First-principles data

We ran GGA-PBEsol on the V_Ta^0 defect (9-fold site) in orthorhombic B2PTa5 [Fmmm, No. 69] (32-atom cell) and found that its electronic DOS in a window of about ±0.4 eV centered on the Fermi energy is 0.325 states/eV per atom.